harmonic transition-state theory on optB88-vdW//rev-vdW-DF2 run on MoHI3* → MoI3* + H* on Mo(110) (remark: the same calculation in rev-vdW-DF2 missed its lab check on barriers) finished: base-10 logarithm of the forward reaction rate constant in s⁻¹ at 200 °C = 9.9, base-10 logarithm of the forward reaction rate constant in s⁻¹ at 300 °C = 10.5, base-10 logarithm of the forward reaction rate constant in s⁻¹ at 400 °C = 10.9
CCSD(T)//PBE0-D3(BJ) run on gas-phase reaction Ti(MeCp)(NMe2)3 → Ti(MeCp)H(NMe2)2 + MeN=CH2 (remark: not checked against measurements) finished: enthalpy of activation at 298 K (one step) = 210.6 kJ mol⁻¹
ωB97M-V//ωB97X-D3(BJ) run on dissociative electron ionisation of an isolated CHClBr2 molecule giving neutral CHBr2, Cl⁺ and 2 outgoing electrons finished: thermochemical reaction threshold ΔE(0 K) = 16.20 eV
r2SCAN+rVV10 run on hydrogenated amorphous SiCN with 39 atomic percent hydrogen (simulated as Si36N22C28H54), reaction Si-N + H2S → Si-SH + H-N of one molecule with one Si-N bond, at one 1.71 Å bond picked for a low transition state, with the attacked Si bonded to 4 N, and the leaving N to 1 H and 2 Si at angles of 112° and 127° to the bond, in the product (remark: the glass is a bond-switching model; the attacked bond doesn't fully break; the product is barely a minimum) finished: d(Si–N) between the attacked and leaving atoms = 1.85 Å, distance between the attacked Si and the S of the molecule = 2.54 Å, distance of the transferred hydrogen atom from the molecule's sulfur atom = 2.34 Å, N(leaving)–H(transferred) distance = 1.03 Å
DD-PBE0 on HSE06 geometries run on hexagonal gallium mononitride, Zn_Ga center, charge 0, spin 1/2, about Cs symmetry, nucleus: Ga with 4 N at 1.93 to 1.96 Å, 5.0 Å from the atom with the most spin, mean of 2 alike finished: ⁶⁹Ga quadrupolar coupling constant CQ = -4.46 MHz, net unpaired spin inside the atomic Voronoi polyhedron = 0.002 electrons
PBE0-D3(BJ) run on gas-phase reaction Y(OSiMe3)3 → Y(OSiMe3)2 + OSiMe3 (remark: not checked against measurements) finished: BDE at 298 K = 513.9 kJ mol⁻¹, ΔrS(298 K, 1 bar) = 148 J/(mol K)
rev-vdW-DF2 run on bare rutile SnO2(110), ordered monolayer of the thiol C12H26S (R-SH → RS* + H*, R = dodecyl, H* on a surface anion), coverage 2.33 molecules nm⁻², 1 per surface cell (remark: this kind of calculation missed its lab check; sensitive to the slab's thickness; such tilts were far too large) finished: inclination of the molecular tails to the surface normal = 66 °
BEEF-vdW on rev-vdW-DF2 geometries run on low-cristobalite SiO2(101) with single (non-geminal) silanols at an areal density of 4.9 nm⁻², ordered monolayer of the aminosilane C8H21NSi (O-H* + R-SiMe2(NMe2) → O-SiMe2R* + HNMe2, R = butyl), coverage 2.45 molecules nm⁻², 2 per surface cell (remark: not checked against measurements) finished: per-molecule reaction energy ΔEr (from the uncoated surface and gaseous reactant, ΔEr < 0 favorable) = -1.07 eV